Simulation summary

We ran DFT-PBEsol on a nanosheet of Bi3SbTe6 (εxx = +2%, other strain components zero, x ∥ shortest lattice vector) and found that its ionization potential is 5.31 eV. When a nanosheet of lead(II) oxide is calculated with HSE06@PBE, the ionization potential is 5.70 eV. We ran HSE06@PBE on a nanosheet of arsenic triselenide (remark: doubtful: the step to a band edge, which was taken from another method's bands, may not hold here) and found that its ionization potential is 5.54 eV. We ran WC on a sheet of BiSb5Se9 (+0.8% uniaxial strain in its plane, at right angles to a shortest lattice vector) and found that its ionization potential is 5.47 eV. We ran DFT-r2SCAN on a nanosheet of BiSbTe3 (remark: doubtful) and found that its ionization potential is 5.35 eV. We ran HSE06@PBE on a nanosheet of PbHgBr4 (lead mercury bromide) and found that its ionization potential is 7.29 eV. When a nanosheet of ordered Ge0.25Sn0.75O is calculated with DFT-r2SCAN, the ionization potential is 5.74 eV. When a sheet of SnSe2 is calculated with DFT-PBEsol, the ionization potential is 5.98 eV. We ran HSE06@PBE on a sheet of Al4TeSeS2 (remark: doubtful) and found that its ionization potential is 5.87 eV. When a sheet of WCrO6 (on the lattice of WMoO6) is calculated with DFT-PBE (remark: doubtful), the ionization potential is 7.65 eV. When a nanosheet of cadmium iodide is calculated with DFT-r2SCAN, the ionization potential is 6.70 eV. When a nanosheet of WTiMoS6 (tungsten titanium molybdenum sulfide) (-0.5% in-plane uniaxial strain perpendicular to the shortest lattice vector) is calculated with PW91, the ionization potential is 6.20 eV.